Simulation summary

1. gaseous TiCl3(O2CH), name: trichloro(formato)titanium: CCSD(T)//ωB97X-D3(BJ) (remark: not checked against measurements; a large triples correction) VEA 2.22 eV, adiabatic electron affinity 2.70 eV, anion VDE 3.17 eV